Simulation summary

| Crystal | Symmetry | Theory | Remark | Energy relative to the Pmn21 structure [meV/atom] |
|---|---|---|---|---|
| tetragonal BeZnSe2 | P-4m2 | PBEsol+D3(BJ) | doubtful: it includes the strain energy of another functional's geometry | 6.09 |